Zr4CrZn3 intermetallic (space group P4/mmm), (110) slab, 11.6-Å-thick slab; HISS (remark: doubtful); E_vac − EF: 4.2 eV
RuNi4Al5 intermetallic (space group P4/mmm), (110) slab, 8.3-Å-thick slab; PBEsol; E_vac − EF: 4.8 eV
CoNi3Cu3 intermetallic (space group R3m), (11-20) slab, 3.7-Å-thick slab; r2SCAN; E_vac − EF: 4.4 eV
TiPd4 intermetallic (space group I4/m), (110) slab, 8.7-Å-thick slab; vdW-DF-cx; E_vac − EF: 4.4 eV
SnTaSSe3 (space group Pm), two-dimensional structure, number of layers: 4; r2SCAN+D3(BJ) (remark: doubtful); E_vac − EF: 5.3 eV
K2NbCl2Br4 (space group C2/m), (001) surface, 5.9 Å film; PBEsol; E_vac − EF: 4.2 eV
magnesium lanthanum phosphide MgLa2P2, (100) thin film, thickness ≈ 12 Å, indices referred to the ordered cell; optPBE-vdW; E_vac − EF: 3.2 eV
hafnium vanadium indium carbide HfV3In2C2 (space group P3m1), (11-20) slab, 6.1-Å-thick slab; r2SCAN; E_vac − EF: 3.7 eV
MgYPd4Sn2 intermetallic (space group R-3m), (10-10) slab, 4.0-Å-thick slab; r2SCAN+SOC; E_vac − EF: 3.5 eV
uranium iron silicide UFeSi (space group Pnma), (010) slab, 7.7-Å-thick slab; HSE06; E_vac − EF: 4.1 eV
Mg3In2Ga intermetallic (space group Cmmm), (010) slab, 13.6-Å-thick slab; HSEsol; E_vac − EF: 4.0 eV
lutetium scandium oxide LuScO2 (space group R-3m), (11-20) slab, 8.6-Å-thick slab; HSE06 (remark: doubtful); E_vac − EF: 2.5 eV